Simulation summary

Compound & Space group & Case & Functional & Relative energy taking the P3m1 atomic ordering with 38% unlike-species pairs as zero [meV/atom] \\
\hline
Zn2SSe & P3m1 & P3m1 order with 25% unlike pairs & DFT-PBEsol & -0.135 \\